{"compound": "a-InGaZnO4 (cooling rate 270 K/ps)", "system": "O atom (bonded to 1 In, 1 Ga and 1 Zn; 3.73 Å from the defect) at interstitial H (charge +1; as a hydroxyl; nearest metals Ga at 2.4 Å, In at 2.6 Å, In at 2.8 Å, Zn at 2.9 Å and Ga at 3.1 Å)", "method": "LAK on r²SCAN geometries", "remark": "such values missed their lab check; a learned potential made the glass", "electric quadrupole coupling constant C_Q of the O-17 nucleus [MHz]": -3.41}